Calculated properties

Ti2Ta4In3C3 (C2/c) was studied in r²SCAN, where its calculated band gap including spin-orbit coupling equals 0.00 eV.
ordered Nb$_3$W$_{0.5}$Mo$_{0.5}$ (Amm2) was studied in r²SCAN, where its calculated band gap including spin-orbit coupling equals 0.00 eV.